When Cu2InSn (Pmmn, no. 59) (started as Pmmn) is calculated with r2SCAN, the volume per atom is 18.5 Å³ per atom.